Computed values

## TiTaC2 (titanium tantalum carbide) [R-3m], (10-10) slab, film thickness 3.6 Å
PBEsol results
density of states N(E) averaged over approximately E_F ± 0.2 eV: 0.376 states/eV per atom

## chalcopyrite MgSnAs2(110), film thickness 8.6 Å
r²SCAN results
specific surface energy: 0.66 J/m²

## GaAl4P5 (gallium aluminum phosphide) [I-4m2]
BLYP+D3 results
orientationally averaged effective hole mass (harmonic average): 0.323 m_e

## HfWO5 (hafnium tungsten oxide) [Pmc21]
PBEsol results
formation energy per atom: -2.66 eV/atom

## Sn3GeO8 [Cmmm]
PBEsol results
a: 6.613 Å
b-axis lattice constant: 6.640 Å
lattice parameter c: 6.277 Å

## IrPd2NiGe2 (iridium palladium nickel germanide) [P4/nmm]
r2SCAN+SOC results
density of states N(E) averaged over approximately E_F ± 0.4 eV: 0.407 states/eV per atom

## MgCd2ZnO4 [P3m1]
MACE-MPA-0 (machine-learned potential) results
remark: without LO-TO splitting
top zone-centre optical mode: 541 1/cm

## WC-type molybdenum monophosphide(11-20), film thickness 8.0 Å
PBEsol results
density of states N(E) averaged over approximately E_F ± 0.2 eV: 0.940 states/eV per atom

## Pd2SiGe [P21]
PBEsol results
remark: doubtful: it includes the strain energy of another functional's geometry
formation energy per atom: -0.43 eV/atom

## GaAl4As5 [I-4], (100) surface, 18.0 Å film
PBEsol results
specific surface energy: 1.28 J/m²

## intermetallic Ag2CuSn(100) [Pmn21], film thickness 9.2 Å
r²SCAN results
work function Φ: 4.55 eV

## Sn2GeSi [P3m1], neutral vacant tin site (next to 1 Ge and 3 Sn), periodic cell with 36 atoms
PBE results
mean outward relaxation of the nearest neighbours around the defect: -0.553 Å
largest displacement of a host atom: 0.648 Å

## Ga4Al4As3Sb5 [P1], neutral vacant gallium site (site 2 of 4), periodic cell with 32 atoms
PBE results
calculated gap between the highest occupied and lowest unoccupied levels: 0.000 eV

## TiTaGe2 (titanium tantalum germanide) [Amm2], (010) slab, film thickness 8.9 Å
LDA results
work function Φ: 4.01 eV

## osmium(VI) oxide [Pm-3m], nitrogen atom occupying an oxygen lattice site, 1 in every 24 substituted
LDA results
remark: doubtful: it includes the strain energy of another functional's geometry
substitutional energy: 2.33 eV

## CoRuGeSi [P4mm], (110) surface, 6.6 Å film
PBEsol results
density of states N(E) averaged over approximately E_F ± 0.2 eV: 0.824 states/eV per atom
spin polarization near the Fermi level: -12.77 %
largest on-site spin moment: 0.544 μ_B